rev-vdW-DF2 predicts that the reaction Rh(CH2CHCHCH2)(Cp)* → Rh(Cp)* + CH2CHCHCH2* on Rh(111) precovered with 5.7 NH per nm² (1.57 nm² cell) (remark: the barrier may be too high, as the path starts above the reactants' lowest state; the saddle has no imaginary mode on a rigid slab; DFT didn't follow the whole path) has a Rh–C distance in the transition state, breaking bond of 2.12 Å, a net Bader charge on the adsorbate in the activated complex of -0.32 e and a zero-point vibrational energy correction to the forward reaction barrier of -0.03 eV.